{"formula": "monoclinic Ba₂Cu₄Zn₅(100) surface", "sg": "C2/m", "case": "film thickness 10.2 Å", "xc": "rev-vdW-DF2", "remark": "doubtful: it includes the strain energy of another functional's geometry", "γ_surf [J m-2]": 1.04}
{"formula": "NbCu2", "sg": "P6/mmm", "case": "(10-11) surface, 10.5 Å film", "xc": "WC", "remark": "doubtful: it includes the strain energy of another functional's geometry", "γ_surf [J m-2]": 2.48}
{"formula": "orthorhombic MnFeGe(010) surface", "sg": "Pmmn", "case": "film thickness 7.5 Å", "xc": "r2SCAN", "γ_surf [J m-2]": 1.71}
{"formula": "BaIn3Bi", "sg": "I4mm", "case": "(100) surface, 4.9 Å film", "xc": "LDA", "remark": "doubtful: it includes the strain energy of another functional's geometry", "γ_surf [J m-2]": 0.55}
{"formula": "monoclinic Y₂Cr₂C₃(010) surface", "sg": "C2/m", "case": "film thickness 8.4 Å", "xc": "r2SCAN", "γ_surf [J m-2]": 2.19}
{"formula": "orthorhombic CaNbBi₂O₈(010) surface", "sg": "Cmmm", "case": "film thickness 10.7 Å", "xc": "r²SCAN+D3(BJ)-ATM", "γ_surf [J m-2]": 0.74}
{"formula": "TlCuTiTe3", "sg": "P21/m", "case": "(010) surface, 3.9 Å film", "xc": "SCAN+rVV10", "remark": "doubtful: it includes the strain energy of another functional's geometry", "γ_surf [J m-2]": 0.32}
{"formula": "tetragonal Ti₅AlSb₂(101) surface", "sg": "I4/mcm", "case": "film thickness 6.9 Å", "xc": "vdW-DF-cx", "remark": "doubtful: it includes the strain energy of another functional's geometry", "γ_surf [J m-2]": 1.97}
{"formula": "cubic dimanganese arsenide(110) surface", "sg": "F4̄3m", "case": "film thickness 7.7 Å", "xc": "LDA", "remark": "doubtful: it includes the strain energy of another functional's geometry", "γ_surf [J m-2]": 2.22}
{"formula": "mu-Ta₆Ni₇(101̄1) surface", "case": "film thickness 12.3 Å", "xc": "LDA", "remark": "doubtful: it includes the strain energy of another functional's geometry", "γ_surf [J m-2]": 3.48}
{"formula": "TaW4Mo", "sg": "P21/m", "case": "(001) surface, 15.5 Å film", "xc": "r²SCAN+rVV10", "γ_surf [J m-2]": 3.79}
{"formula": "tetragonal ordered Cd₀.₂₅Hg₀.₅Zn₀.₂₅S(100) surface", "sg": "I4̄2m", "case": "film thickness 8.6 Å", "xc": "SevenNet-0 (machine-learned potential)", "γ_surf [J m-2]": 0.58}
{"formula": "tetragonal RhAu₂Zn₃(110) surface", "sg": "P4/mmm", "case": "film thickness 4.3 Å", "xc": "PET-OMat-S (machine-learned potential)", "γ_surf [J m-2]": 0.98}
{"formula": "tetragonal Zr₄NiGa(100) surface", "sg": "I422", "case": "film thickness 13.3 Å", "xc": "MACE-MPA-0 (machine-learned potential)", "γ_surf [J m-2]": 1.80}
{"formula": "monoclinic Hf₂Nb₃TiC₆(100) surface", "sg": "C2/m", "case": "film thickness 4.8 Å", "xc": "PET-OMat-S (machine-learned potential)", "γ_surf [J m-2]": 3.22}
{"formula": "Sc3TiIr4", "sg": "P4/mmm", "case": "(110) surface, 6.6 Å film", "xc": "r2SCAN", "γ_surf [J m-2]": 2.04}